First-principles data

According to r²SCAN+rVV10, an inhibitor layer of acetic acid (bound by AcOH + NH2* → C2H3O2* + NH3) on NH2/NH-terminated amorphous Si3N4 (4.3 NH2/nm², 4.3 NH/nm²) (1.16 nm² slab cell, inhibitor loading 0.9 molecules/nm²) (remark: one patch of a glass that a learned potential made; the slab has a lower form) has a highest occupied level of the slab (relative to vacuum) of -4.59 eV and a lowest unoccupied level of the slab (relative to vacuum) of -0.73 eV.
According to r²SCAN+rVV10, the etch step (*O)3Si(OH) + HF(g) → (*O)3SiF + H2O(g) (HF replacing OH) on α-quartz SiO2(10-10) with 7.6 vicinal silanols per nm² (1.31 nm² cell) has a highest occupied level of the slab (before the step, relative to vacuum) of -8.50 eV, a lowest unoccupied level of the slab (before the step, relative to vacuum) of -2.06 eV, a highest occupied level of the slab (after the step, with any gaseous product gone, relative to vacuum) of -8.35 eV and a lowest unoccupied level of the slab (after the step, with any gaseous product gone, relative to vacuum) of -2.05 eV.